Simulation summary

Crystal  System  Functional  Remark  Core-level O 1s binding energy (from the vacuum level of the adsorbate-free surface, calibrated to one measured line) [eV]  Core-level O 1s binding-energy shift (relative to the substrate's own line) [eV]
α-cristobalite SiO2(101) with 4.9 single silanols per nm²  O atom (in BCl3HHfO2; bonded to H, B and Hf) of the adsorbed product of the step B-O-H* + HfCl4 → B-O-HfCl3* + HCl (earlier: BCl3 binds at O-H and loses Cl as HCl, then H2O replaces the grafted group's Cl with OH, releasing HCl (twice)), coverage 0.61 per nm²  HSE06 ΔSCF on r²SCAN+rVV10 geometries  its lab check passed, but had no case like this; the product may have lower forms  539.49  1.54